Experimentally, B2S3 (phase not stated) has a formation enthalpy of -240.6 kJ/mol (298 K). DFT-LDA gives B$_2$S$_3$ (diboron trisulfide) [Cmc2$_1$, No. 36] (remark: doubtful: it includes the strain energy of another functional's geometry) a formation enthalpy of -0.49 eV per atom.